Formula & Symmetry & Case & Method & KE(N)/KE(mode) for N at 2.03 Å from defect Mg (maximum over 3 such atoms) & Fractional contribution to the mode's kinetic energy from the 2nd largest contributor of 3 nitrogen atoms 2.03 Å from the defect's magnesium & Kinetic energy distribution (KED) fraction for the 3rd most contributing of 3 N atoms located 2.03 Å from the defect Mg \\
\hline
wurtzite gallium(III) nitride & #186 & substitutional Mg on the Ga site (MgGa), charge -1, C3v symmetry, local vibrational mode: the highest of 2, 2-fold degenerate, in a phonon gap & r2SCAN & 0.02 & 0.02 & 0.02 \\